When the Y(Zr)–F(O) center in zircon (O₄SiZr) (charge +1, spin 1/2, about C1 symmetry, nucleus: Zr with 8 O at 2.07 to 2.31 Å, 2.2 Å from the atom with the most spin) is calculated with PBEsol on HSE06 geometries, the quadrupolar coupling constant of ⁹¹Zr is -16.3 MHz and the Voronoi spin population of the atom is -0.008 electrons. When the Nb(Zr)–C(O) center in baddeleyite (O₂Zr) (charge 0, spin 1/2, on the O site with 4 Zr at a mean 2.21 Å, about C1 symmetry, nucleus: Zr with 6 O at 2.04 to 2.32 Å and 1 C at 2.27 Å, 2.27 Å from the atom with the most spin) is calculated with PBEsol on HSE06 geometries (remark: not checked against measurements; this charge is never the stable one), the quadrupolar coupling constant of ⁹¹Zr is -26.2 MHz. When the Hᵢ–Ta(Hf) center in hafnium zirconium oxide HfZrO₄ (space group Pc) (polar orthorhombic phase, Hf and Zr in alternate (001) planes, charge -1, spin 1/2, about C1 symmetry, nucleus: Zr with 7 O at 2.03 to 2.27 Å, 3.42 Å from the atom with the most spin) is calculated with HSE06 hybrid DFT (remark: not checked against measurements), the quadrupolar coupling constant of ⁹¹Zr is 26.6 MHz and the electric field gradient asymmetry parameter is 0.71. We ran PBEsol on HSE06 geometries on the Zr(Hf)–Si(Hf) center in monoclinic HfO₂ (space group P2₁/c) (charge -1, spin 1/2, about C1 symmetry, nucleus: Zr with 7 O at 2.09 to 2.22 Å, part of the defect, 3.33 Å from the atom with the most spin) and found that its quadrupolar coupling constant of ⁹¹Zr is 33.3 MHz and its Voronoi spin population of the atom is 0.014 electrons.